First-principles data

We ran PBEsol on a neutral Pt-on-Au antisite in Sc3Pt2Au [P4/mmm] (24-atom cell, from the pure elements) and found that its ΔE$_f$ is -0.64 eV. We ran r2SCAN+rVV10 on neutral B in an interstitial position in Pd$_2$RhY$_3$Mg$_3$ [P31m, no. 157] (27-atom simulation cell, with respect to the elemental phases) and found that its ΔE$_f$ is 1.04 eV. When a neutral Mg-on-Al antisite (4-fold site) in Al$_3$MgSr [I-4m2, no. 119] (45-atom simulation cell, with respect to the elemental phases) is calculated with optB88-vdW (remark: doubtful: it includes the strain energy of another functional's geometry), the ΔE$_f$ is 0.37 eV. When a neutral Ga-site vacancy (4-fold site) in Ga$_2$NiPtSr [P4/nmm, no. 129] (30-atom simulation cell, with respect to the elemental phases) is calculated with N12 (remark: doubtful: it includes the strain energy of another functional's geometry), the ΔE$_f$ is 1.88 eV. When a neutral Cu-site vacancy (site 1 of 3) in dicopper trioxide [Cmmm, no. 65] (30-atom cell, Cu-rich growth conditions) is calculated with r2SCAN, the ΔE$_f$ is 4.84 eV. We ran r2SCAN+rVV10 on a neutral Nb vacancy in LiSc2NbO6 [R3] (40-atom cell, from the pure elements) and found that its ΔE$_f$ is 17.12 eV. When a neutral O vacancy (3-fold site) in BaMnS2O8 [R-3] (36-atom cell, from the pure elements) is calculated with r2SCAN, the ΔE$_f$ is 3.06 eV. When a neutral C-site vacancy (site 3 of 5) in Ta$_2$WV$_2$C$_5$ [R3m, no. 160] (40-atom simulation cell, with respect to the elemental phases) is calculated with HSE06 (remark: doubtful: it includes the strain energy of another functional's geometry), the ΔE$_f$ is -0.21 eV. When a neutral Sb vacancy in BaZnBiSb [C2/m] (32-atom cell, from the pure elements) is calculated with HSE06 (remark: doubtful: it includes the strain energy of another functional's geometry), the ΔE$_f$ is 2.31 eV. We ran PBEsol on a neutral P vacancy (6-fold site) in WP2 [C2/m] (36-atom cell, W-rich) and found that its ΔE$_f$ is 1.78 eV. When a neutral Cd vacancy (site 4 of 5) in Cd5Zn3Se8 [Cm] (32-atom cell, from the pure elements) is calculated with PBEsol, the ΔE$_f$ is 3.02 eV. When a neutral Li-site vacancy (site 2 of 2) in IrMgLi$_2$O$_4$ [P2/m, no. 10] (32-atom simulation cell, with respect to the elemental phases) is calculated with optB88-vdW (remark: doubtful: it includes the strain energy of another functional's geometry), the ΔE$_f$ is 3.80 eV.